{"compound": "vacuum-separated HfO₂ (100) slab containing 6 cation planes and constructed from the non-centrosymmetric orthorhombic structure (space group Pca2_1)", "system": "polar c axis, 2 O adsorbed as peroxide per 25 Å² cell on each surface", "method": "r²SCAN+rVV10", "remark": "not checked against measurements", "average Bader charge on the cations of cation plane 1, counting inwards from the surface (mean of the two sides) [e]": 2.59, "average Bader charge on the cations of cation plane 2, counting inwards from the surface (mean of the two sides) [e]": 2.66, "average Bader charge on the cations of cation plane 3, counting inwards from the surface (mean of the two sides) [e]": 2.66}
{"compound": "[Ni(C₂H₆O₇P₂)(H₂O)₄](aq)", "system": "octahedral, triplet, ligand bound by 2 phosphoryl O, protonated at alcohol O and phosphoryl O ×2; ligand, in any protonation state: 1-hydroxyethane-1,1-diphosphonate", "method": "ωB97M-V/SMD//B3LYP-D4 with no outer waters", "HOMO energy [eV]": -9.734, "energy of the lowest unoccupied molecular orbital (which may be diffuse) [eV]": 0.572, "continuum solvation energy [kJ mol⁻¹]": -216.5, "dipole moment [D]": 15.16}
{"compound": "Mg/Si co-substituted wurtzite AlN with cation-site fractions of 8.33% Mg and 8.33% Si", "system": "(0001) growth plane, -1% biaxial strain, one quasi-random Al₄₀Mg₄Si₄N₄₈ simulation cell, free of domain walls", "method": "DFT (LDA)", "remark": "not checked against measurements", "stiffness coefficient C11 [GPa]": 398, "stiffness coefficient C12 [GPa]": 154, "stiffness coefficient C13 [GPa]": 113, "stiffness coefficient C33 [GPa]": 379, "stiffness coefficient C44 [GPa]": 106}
{"compound": "[Fe(C₃H₄N₂)₂(H₂O)₄]³⁺ dissolved in water", "system": "octahedral, sextet, ligand bound by 2 ring N, protonated at ring N ×2; ligand, in any protonation state: imidazole", "method": "B3LYP-D4/C-PCM with no outer waters", "length of the bond between Fe and the ring N of the ligand [Å]": 2.039, "length of the shortest Fe–OH₂ bond [Å]": 2.065, "longest Fe–O(aqua) distance [Å]": 2.105}
{"compound": "4H-silicon carbide", "system": "Er_Si defect, 4H structure, k site of the Si sublattice, defect charge -1, phonon-carrier scattering excluded, isotropic average", "method": "r²SCAN + T-matrix and Boltzmann transport", "remark": "this method missed its lab check on dopants that give free carriers; the defect's scattering is probably a little low; rough, as it's largely extrapolated to long waves", "lattice thermal conductivity (LTC) with 1 × 10^21 defects/cm^3 at T = 300 K [W/mK]": 37.6}
{"compound": "an extra Y atom in hydrogenated amorphous silicon nitride (SiN:H) with 20% H", "system": "charge 0, mean over cells' lowest sites", "method": "r²SCAN+rVV10 on r²SCAN geometries", "remark": "not checked against measurements; the glass is a bond-switching model; the guest binds to a flaw of the glass in some cells", "solution energy with bulk yttrium as the reference state [eV]": -1.27, "solution energy (atomic Y reference) [eV]": -5.60}
{"compound": "Σ3 (112)[1-10] symmetric tilt grain boundary in bcc W", "method": "DFT-PBEsol", "remark": "not checked against measurements", "separation work [J m⁻²]": 6.84}
{"compound": "Σ5 (001) twist grain boundary in fcc Ir", "method": "PBEsol with spin–orbit coupling + Landauer transport", "remark": "the same calculation in r2SCAN missed its lab check", "AR [fΩ m²]": 0.612, "average probability of electron reflection [%]": 54.0, "Landauer–Büttiker conductance per unit area [×10¹⁵ S/m²]": 0.8836}
{"compound": "F/α-cristobalite SiO₂(101) at a coverage of 4.9 nm⁻²", "system": "etch step (*O)3SiF + H(g) → (*O)2SiHF + *O• (H• breaking the Si-O back bond, from the Si side), cell area 1.63 nm²", "method": "rev-vdW-DF2//r²SCAN+rVV10", "remark": "r2SCAN+rVV10 missed its lab check on barriers; a lower path may exist; semilocal DFT tends to lower or remove radicals' barriers; the saddle may be that of another motion", "E(TS) − E(adsorbed reactants) [eV]": 1.68, "ETS (relative to separated reactants) [eV]": 1.63, "backward activation energy Ea,b [eV]": 0.06, "overall energy barrier (largest rise from any state to a later one) [eV]": 1.68}
{"compound": "aqueous Si–N cleavage in a silicon nitride cluster model (ring Si(OH)₂NH(SiH₂NH), site Si(OH)₂-NH, etchant HF)", "system": "reactants plus 3 explicit H2O, etchant conc. 1 M, direct non-adduct route", "method": "ωB97M-V/SMD//B3LYP-D4", "remark": "this method missed its lab check; ωB97M-V's Si-N barriers are far below those from measured etch rates", "largest free energy barrier at 25 °C measured from the reactants or any preceding on- or off-pathway minimum [kJ mol⁻¹]": 52.4, "log10 of the Eyring rate constant per bond (s⁻¹) at 25 °C and 1 M etchant": 3.6, "log k2 (Eyring, per bond, k2 in M⁻¹ s⁻¹, 25 °C, infinite dilution)": 9.2}
{"compound": "the gas-phase protolysis ZrCl4 + HCOOH → Zr(HCOO)Cl3 + HCl", "method": "PBE0-D3(BJ)//ωB97X-D3(BJ)", "remark": "the same calculation in ωB97M-V missed its lab check on transition metals' reaction enthalpies", "enthalpy of reaction at 298 K [kJ mol⁻¹]": 7.3}
{"compound": "amorphous Al₂O₃ with 7.2 OH/nm²", "system": "isopropoxodimethylaluminium adsorbed on a full inhibitor layer of (dimethylamino)trimethylsilane (bound by SiMe3(NMe2) + H* → SiC3H9* + C2H7N; 2.7 per nm²), less one molecule per cell,, surface cell area 1.11 nm²", "method": "ωB97M-V//r²SCAN+rVV10", "remark": "not checked against measurements; one patch of a glass that a learned potential made; the slab has a lower form", "adsorption energy for molecular (undissociated) adsorption, negative if favourable [eV]": -2.44}
{"compound": "dissociative electron attachment to gas-phase GeHCl₂ yielding GeHCl⁻ + Cl", "method": "B2GP-PLYP-D3(BJ)//ωB97X-D3(BJ)", "remark": "not checked against measurements", "thermodynamic energy threshold E_thr at 0 K [eV]": 1.32}
{"compound": "Ru grown on Ru(101̄5) by thermal ALD from alternating Ru(C₆H₆)(chd) and CH₃OH pulses", "system": "doses: 10 Pa for 2 s then 100 Pa for 10 s, with 5 s purges, chd: 1,3-cyclohexadiene", "method": "a mean-field microkinetic model on RPBE//rev-vdW-DF2 (worse than guessing on published processes)", "remark": "this model missed its lab check; every site acts as a step edge in the model; the precursor already loosens a ligand as it lands; the model has no sink for the precursor's carbon, so any that stays limits growth; no sign that the precursor is stable", "T_max of the ALD window (temperature scan from 50 to 400 °C) [°C]": 200}
{"compound": "amorphous InGaZnO4 (cooled at 3 K/ps)", "system": "O atom (neighbours Zn at 1.88 Å (which has 4 O), Ga at 1.93 Å (5 O), Zn at 1.93 Å (4 O)), defect-free, quenched sample 3, 1 eV broadening, energy scale calibrated to ZnO's measured peak", "method": "LAK with a full core hole on r²SCAN geometries", "remark": "such values missed their lab check; a learned potential made the glass", "O K-edge absorption threshold (taken at a cross-section of 0.25 Mb) [eV]": 531.90, "centroid energy of the O K-edge absorption spectrum between 528 and 548 eV [eV]": 539.11, "photon energy of the 1st of 4 absorption maxima at the oxygen K edge [eV]": 534.0, "energy of the 2nd of 4 maxima in the oxygen K-edge X-ray absorption spectrum [eV]": 538.8, "energy of the 3rd of 4 absorption maxima at the oxygen K edge [eV]": 540.9, "energy of the 4th of 4 peaks in the oxygen K-edge X-ray absorption spectrum [eV]": 545.4}
{"compound": "gaseous Co(CO)(NO)(OH2)", "system": "name: aqua(carbonyl)(nitrosyl)cobalt", "method": "binary-encounter-Bethe (BEB) theory on Hartree-Fock orbitals with an ωB97M-V threshold", "remark": "not checked against measurements; its ionization threshold is unsure; Hartree-Fock's electronic state may differ from DFT's; spin-contaminated", "peak electron-impact total ionization cross section (TICS) [Å²]": 11.0, "electron energy at which the ionization cross section peaks [eV]": 104}
{"compound": "clean Si(001)-2x1, rebonded SB-stepped", "system": "reaction SiH3CH3(g) → SiH2CH3* + H* (dissociative adsorption) at the two atoms of the upper terrace's last dimer (bare Si and bare Si), 4.73 nm² supercell", "method": "rev-vdW-DF2//r²SCAN+rVV10", "remark": "not checked against measurements; a structure isn't fully relaxed; the steps were kept buckled, though a level form with spins is lower in some methods", "binding energy before reaction (negative if bound) [eV]": -0.37}
{"compound": "one Mo atom on free-standing graphene with a divacancy whose 4 rim atoms are replaced by N", "system": "at the transition state for passing through", "method": "r²SCAN+rVV10", "remark": "the spin state depends on the k-mesh", "m_Hirshfeld(Mo) [μ_B]": 3.06, "net magnetic moment (spin) [μ_B]": 3.99}
{"compound": "interface-adjacent O vacancy for o-Hf₀.₅Zr₀.₅O₂(100) on a-SiO₂", "system": "0.7 Å into the orthorhombic Hf0.5Zr0.5O2 from interface 1, at a site bonded to 1 Hf + 1 Zr, Fermi level at the VBM of orthorhombic Hf0.5Zr0.5O2, against O2 molecules", "method": "DFT-r2SCAN", "remark": "one site in one model; not checked against measurements", "formation energy for a defect charge of +2 [eV]": -1.04, "formation energy for a defect charge of +1 [eV]": 2.54, "formation energy for a defect charge of 0 [eV]": 6.65}
{"compound": "an extra C atom in amorphous Ti42Si8N50", "system": "in one cell, at the highest saddle of the easiest endless path, with nearby atoms N 1.86, Ti 1.98, Ti 2.00, Ti 2.10, Ti 2.50 Å away", "method": "DFT-r2SCAN", "remark": "a learned potential made the glass", "imaginary vibrational frequency of C in the fixed host (lowest of three modes) [cm⁻¹]": 292, "C vibrational frequency (host atoms fixed, middle of three modes) [cm^-1]": 492, "highest of the three C vibrational frequencies with host atoms fixed [cm^-1]": 688}
{"compound": "the gas-phase dissociative electron attachment e⁻ + BH(OMe)2 → BH(OMe) + OCH3⁻", "method": "PBE0-D3(BJ)//ωB97X-D3(BJ)", "remark": "not checked against measurements", "thermodynamic energy threshold E_thr at 0 K [eV]": 4.20}
{"compound": "an isolated pair of neutral I and Ta atoms", "system": "lowest electronic state found, relative to the separate atoms", "method": "scalar-relativistic LDA", "remark": "not checked against measurements", "energy relative to the separated atoms at R = 0.4 Å [eV]": 8349.2, "energy relative to the separated atoms at R = 0.45 Å [eV]": 5759.3, "energy relative to the separated atoms at R = 0.5 Å [eV]": 4105.9, "energy relative to the separated atoms at R = 0.6 Å [eV]": 2239.8, "energy relative to the separated atoms at R = 0.7 Å [eV]": 1277.3, "energy relative to the separated atoms at R = 0.8 Å [eV]": 753.7}
{"compound": "gaseous GaMe2(OH2)", "system": "name: aquadimethylgallium", "method": "ωB97M-V//ωB97X-D3(BJ)", "rms radius of the added electron's orbital after fragmentation of the anion [Å]": 2.2}
{"compound": "the gas-phase dissociative electron attachment e⁻ + Si(iBu)Cl2 → SiCl2 + iBu⁻", "method": "r²SCAN-D4//ωB97X-D3(BJ)", "remark": "not checked against measurements", "thermodynamic energy threshold E_thr at 0 K [eV]": 2.11}